First-principles data

Q³ α-cristobalite SiO₂(101) surface (4.9 SiOH nm⁻²), gain peak (mostly the symmetric C-H stretch of CH3 bonded to C) in the infrared difference spectrum (after less before, reacting groups only, field normal to the surface, 20 cm-1 line width) of the step O-H* + Hf(MeCp)2Me(OMe) → O-Hf(MeCp)2(OMe)* + CH4, 1.6 nm² surface cell by r2SCAN+rVV10 (remark: such values missed their lab check in r2SCAN+rVV10; the product may have lower forms) -> harmonic normal-mode frequency 3024 cm⁻¹
Y-doped antipolar orthorhombic Pbca ZrO₂ with 6.25% Y on the cation sites and 1.56% charge-compensating O vacancies on the O sites, in-plane cell vectors of the polar phase's (001) plane scaled by 0% biaxial strain, own orientation of lowest energy, one special quasi-random Zr₃₀Y₂O₆₃ cell by r2SCAN+rVV10 -> Q_Bader(Y), mean 2.23 e, Q_Bader(Zr), mean 2.69 e, Q_Bader(O), mean -1.35 e
wz-GaN with a cation-site Er concentration of 4.17%, stress-free, Ga₄₆Er₂N₄₈ SQS supercell, one configuration by r2SCAN+rVV10 -> effective coordination number of gallium 4.0, average length of bonds to Ga 1.948 Å, effective coordination number of erbium 4.0, average length of bonds to Er 2.174 Å, effective coordination number of nitrogen 3.9, average length of bonds to N 1.952 Å
an isolated pair of neutral B and Y atoms, lowest electronic state found, relative to the separate atoms by scalar-relativistic ωB97M-V (remark: not checked against measurements) -> pair interaction energy at an interatomic distance of 0.4 Å 839.0 eV, pair interaction energy at an interatomic distance of 0.45 Å 608.4 eV, pair interaction energy at an interatomic distance of 0.5 Å 451.8 eV, pair interaction energy at an interatomic distance of 0.6 Å 265.1 eV, pair interaction energy at an interatomic distance of 0.7 Å 163.4 eV, pair interaction energy at an interatomic distance of 0.8 Å 101.3 eV
dissociative ionization of gaseous SbOCl into SbCl + O⁺ + 2 e⁻ by electron impact by r2SCAN-D4//ωB97X-D3(BJ) (remark: not checked against measurements) -> thermochemical onset at 0 K 18.21 eV
outward migration of atomic oxygen at the silicon-terminated (110) surface of Mo₃Si, 1.5 O/nm², subsurface (≤ 2.15 Å deep) → surface, most stable site of each by RPBE + harmonic transition-state theory on rescaled rev-vdW-DF2 geometries and vibrations (remark: not checked against measurements) -> common logarithm of the first-order rate constant (s⁻¹) at 200 °C 12.6, common logarithm of the first-order rate constant (s⁻¹) at 300 °C 12.7, common logarithm of the first-order rate constant (s⁻¹) at 400 °C 12.7
elementary step CH₃NH* + * → CH₃N* + H* on Mo(321) by harmonic transition-state theory on optB88-vdW//rev-vdW-DF2 (remark: the same calculation in rev-vdW-DF2 missed its lab check on barriers) -> 200 °C forward rate constant, log10(k/s⁻¹) 3.9, 300 °C forward rate constant, log10(k/s⁻¹) 5.5, 400 °C forward rate constant, log10(k/s⁻¹) 6.6, base-10 logarithm of the per-site reverse rate constant in s⁻¹ at 300 °C and unit coverages -0.2
monoclinic HfO₂ (space group P2₁/c), Se incorporated on the O sublattice, lowest-energy structure taken separately for each charge by HSE (remark: not checked against measurements) -> (0/-) thermodynamic transition level above the valence band edge 5.51 eV, pressure coefficient of the (0/-1) transition level relative to the valence band maximum 16 meV/GPa, pressure coefficient of EC − ε(0/-1) -15 meV/GPa
bare Pt(111) versus amorphous SiO2 with 4.1 OH per nm², initial uptake of HfCl4 after the inhibitor bis(dimethylamino)dimethylsilane (100 Pa; a layer with a one-molecule gap in each cell wherever it stays), precursor at 10 Pa by transition-state theory on optB88-vdW//r2SCAN+rVV10 (no better than guessing on published processes) (remark: r2SCAN+rVV10 missed its lab check on sticking probabilities; first steps on ideal surfaces, not a film's selectivity; one patch of a glass that a learned potential made; the limits are for a further step that takes 1 s or no time; the slab has a lower form; this approach missed its lab check on selectivity; uptake on Pt(111) may be too high; uptake on SiO2 may be too high) -> lower limit of log_10[R_uptake(Pt(111))/R_uptake(SiO₂)] at 350 °C -1.1, upper limit of log10(R_Pt(111)/R_SiO₂) for uptake at 350 °C 1.0
the reaction SiH3N(CH3)2* → N(CH3)2* + SiH3* on Si-terminated Mo5Si3(110) by optB88-vdW//rev-vdW-DF2 (remark: not checked against measurements) -> reaction energy for separately adsorbed reactants and products -0.94 eV
wz-AlN with a cation-site Lu concentration of 33.3%, (0001) film, εxx = εyy = +3%, single SQS cell (Al₃₂Lu₁₆N₄₈) by DFT-LDA (remark: the same calculation in r2SCAN+rVV10 missed its lab check) -> kt² 31.9 %
gaseous BOCl2, name: dichlorooxoboron by ωB97M-V without VV10//ωB97X-D3(BJ) (remark: not checked against measurements) -> mean static electronic polarisability 6.86 Å³
C (space group Fd-3m), Mg on C's site, charge -1, spin 1/2, about C3v symmetry, nucleus: C with 3 C at 1.48 to 1.49 Å and 1 Mg at 1.83 Å, 3.03 Å from the atom with the most spin, mean of 3 alike by HSE -> A_iso(¹³C) 6.88 MHz, b(¹³C) (where A∥ = a + 2b) 5.54 MHz, local spin population from Voronoi analysis 0.041 electrons, s-orbital spin population in the atom's PAW sphere 0.002 electrons, p-projected spin magnetization within the atom's PAW sphere 0.028 electrons
SiH₂OC(CH₃)(CHC(CH₃)(O))* → SiHOC(CH₃)(CHC(CH₃)(O))* + H* on Co(0001) by harmonic transition-state theory on rev-vdW-DF2 (remark: this method missed its lab check on barriers; the barrier may be far too high, as the path may not begin at the reactant's lowest pose) -> 200 °C forward rate constant, log10(k/s⁻¹) 10.0, 300 °C forward rate constant, log10(k/s⁻¹) 10.7, 400 °C forward rate constant, log10(k/s⁻¹) 11.1, base-10 logarithm of the per-site reverse rate constant in s⁻¹ at 300 °C and unit coverages 9.5
RuAl (space group Pm-3m), interstitial S, under 1 bar each of H2S and H2, if no compound forms by r2SCAN+rVV10 on rescaled r2SCAN geometries (remark: not checked against measurements) -> log10 of the sulfur solubility (atoms per host atom) at 100 °C -41.5, log10 of the sulfur solubility (atoms per host atom) at 400 °C -24.3, log10 of the sulfur solubility (atoms per host atom) at 800 °C -16.2
chlorine at the Σ5 (001) twist grain boundary in face-centered cubic copper, one segregated atom for every 0.64 nm² of boundary by GGA-PBEsol (remark: only its sign in r2SCAN was checked against measurements) -> Rice-Wang change in cleavage work per impurity atom (negative when embrittling), impurity left in place on cleavage -2.55 eV
gaseous Ga(vinyl), name: vinylgallium by PBE0-D3(BJ)//ωB97X-D3(BJ) (remark: not checked against measurements; more diffuse functions might bind the anion more; the ion is at best metastable) -> adiabatic electron affinity 0.16 eV, vertical detachment energy of the anion 0.17 eV
3-layer stack of α-In2Se3 (fourfold side down) in AbBcA BcCaB CaAbC stacking, stacking sequence read from the bottom up, capital letters denote anions by r2SCAN+rVV10 (remark: not checked against measurements; rough, as the gap is nearly or fully closed) -> fraction of the CBM probability density in layer 2 from the bottom 0.00 %, fraction of the CBM probability density in layer 3 from the bottom 100 %
InGaZnO₄ in a low-density amorphous state at 5.53 g/cm³, O atom (of a hydroxyl; neighbours Zn at 1.94 Å (which has 4 O), Zn at 2.12 Å (4 O), In at 2.32 Å (5 O); H at 0.995 Å; 0.99 Å from the defect) at interstitial H (charge -1; as a hydroxyl; nearest metals Zn at 2.3 Å, Zn at 2.4 Å, Ga at 3.0 Å, In at 3.0 Å and Zn at 3.0 Å) by HSE06 on r2SCAN geometries (remark: such values missed their lab check; a learned potential made the glass; metals trap two of the electrons, and in HSE06 such forms are almost never as stable as charge +1; includes a lasting rearrangement of the glass; the sign means little, as η is near 1) -> ¹⁷O quadrupolar coupling constant C_Q -4.74 MHz, electric field gradient asymmetry parameter 0.94
elementary step WOI₄* + * → WI₄* + O* on W(110) by harmonic transition-state theory on RPBE//rev-vdW-DF2 (remark: no saddle, as the path falls straight to the products; a reactant or product has no intact minimum; further bonds break past the saddle) -> base-10 logarithm of the per-site reverse rate constant in s⁻¹ at 300 °C and unit coverages 6.0
rhombohedral InGaZnO₄ (R3m) with Nb substituting for 25% of the Zn (3.1×10²¹ dopants per cm³), crystalline, Ga and Zn in distinct layers, ordered neutral dopants, lattice constants fixed at pristine r2SCAN values, SOC neglected by r²SCAN (remark: not checked against measurements; the valence band edge is ill-defined) -> mean energy of the second-lowest majority-spin Nb d level in the conduction band (above the valence band edge) 5.00 eV, bottom of the second-lowest majority-spin Nb d level in the conduction band (above the valence band edge) 4.65 eV, top of the second-lowest majority-spin Nb d level in the conduction band (above the valence band edge) 5.23 eV, filling of the second-lowest majority-spin Nb d level in the conduction band 0.0 %, share on Nb of the second-lowest majority-spin Nb d level in the conduction band 54 %
monoclinic ZrO₂, complex of Ge incorporated on the Zr sublattice and C incorporated on the O sublattice, charge -2, on the O site with 4 Zr at 2.15 to 2.27 Å, atom: Zr with 6 O at 2.07 to 2.29 Å and 1 C at 2.26 Å, 2.3 Å from the defect by r²SCAN -> QTAIM atomic charge of Zr in the ground state 2.54 e, Zr Bader charge variation ΔQ with respect to the perfect lattice -0.13 e
breaking of the Si-O bond in a cluster model of SiO₂, SiF₃-OSi(OSiH₃)₃, on reaction with HF in the aqueous phase, with 3 extra explicit water molecules and 1 M etchant, via an associative route by ωB97M-V/C-PCM//B3LYP-D4 (remark: this method missed its lab check) -> activation free energy at 25 °C (largest rise from the reactants or any earlier minimum) 39.7 kJ mol⁻¹, log10 of the pseudo-first-order Eyring rate constant per bond in s⁻¹ at 25 °C and 1 mol/L etchant 5.8
Cl-passivated Ge(001)-(2×1), reaction GeH4(g) + Cl* → H* + GeH3Cl(g) (exchange with a surface group; the two bonds swap partners) at a surface Sn atom next to Ge, 2.56 nm² supercell by r2SCAN+rVV10 -> ZPE shift of the forward reaction barrier, from the adsorbed state -0.04 eV, zero-point energy correction to the transition-state energy relative to the separated reactants 0.00 eV, change in the pre-reaction adsorption energy on including ZPE 0.05 eV, change in zero-point energy from the separated reactants to the separated products 0.00 eV
exchange reaction Co(CH₂CHCH₂)(CO)₃(g) + SiH₂Cl₂(g) → CoCl(CO)₃(g) + SiH₂ClCH₂CHCH₂(g) by ωB97M-V//ωB97X-D3(BJ) -> triplet-path quantum tunneling correction factor (Eckart method, highest TS, T = 100 °C) 1, triplet-path quantum tunneling correction factor (Eckart method, highest TS, T = 200 °C) 1, triplet-path quantum tunneling correction factor (Eckart method, highest TS, T = 300 °C) 1, triplet-path quantum tunneling correction factor (Eckart method, highest TS, T = 400 °C) 1
reaction H2* → 2 H* on Ni-terminated δ-Ni2Si(100) (axes b < a < c) by optB88-vdW//rev-vdW-DF2 (remark: the same calculation in rev-vdW-DF2 missed its lab check) -> forward activation barrier from the adsorbed reactant 0.48 eV, transition-state energy referenced to the vapor-phase reactant -0.04 eV
bare Cu2O(111), ordered monolayer of the carboxylic acid C12H24O2 (R-COOH → RCOO* + H*, R = undecyl, H* on a surface anion), 3.23 molecules per nm², 1 per cell by BEEF-vdW on rev-vdW-DF2 geometries (remark: not checked against measurements; a non-stoichiometric surface may be more stable; protons moved, so the layer isn't quite the equation's product; includes a rearrangement of the surface) -> average reaction energy per adsorbate (uncoated surface and gas as reference, negative = favourable) -2.03 eV
solid Al(iPr-guan)2(NMe2), molecular solid, C2/c, 2 f.u. per primitive cell by r2SCAN-D4//rev-vdW-DF2 (remark: the same calculation in rev-vdW-DF2 missed its lab check on differences between like compounds) -> sublimation energy at 0 K without ZPE 121.0 kJ mol⁻¹, estimated sublimation enthalpy ΔH_sub at 298 K (static ΔE_sub − 2RT) 116.0 kJ mol⁻¹, DFT-D4 dispersion term in the electronic sublimation energy 84.4 kJ mol⁻¹
AlSb (space group F-43m), intrinsic stacking fault on (111), under 2% compressive biaxial strain in the plane by PBEsol on r2SCAN geometries -> −eΔφ across the fault, going toward the cation face (φ = electrostatic potential) 0.001 eV
gas-phase dissociation MoOCl(OtBu)⁻ → MoOCl + OtBu⁻ by ωB97M-V//ωB97X-D3(BJ) (remark: not checked against measurements) -> reaction energy for dissociation at 0 K 4.07 eV
amorphous indium gallium zinc oxide with an atomic ratio of In:Ga:Zn = 2:1:1, O atom (bonded to 2 In, 1 Ga and 1 Zn; 3.82 Å from the defect) at an O vacancy holding two H (charge 0; as two H on metals; the missing O was bonded to 2 In and 2 Zn; nearest metals Zn at 2.0 Å, In at 2.1 Å, In at 2.2 Å, Zn at 2.5 Å and Zn at 3.4 Å) by LAK on r2SCAN geometries (remark: such values missed their lab check; a learned potential made the glass) -> ¹⁷O quadrupolar coupling constant C_Q 1.74 MHz
tetragonal (P42/nmc) Hf0.5Zr0.5O2 with Ba on 3.12% of the cation sites and compensating vacancies on 1.56% of the O sites, clamped to the polar phase's (001) plane at -3% biaxial strain, in its own lowest orientation, one quasi-random Zr16Hf15BaO63 cell by r2SCAN+rVV10 (remark: not checked against measurements; the tetragonal cell is distorted, and is tetragonal only on average) -> one third of the trace of the optical dielectric tensor 4.87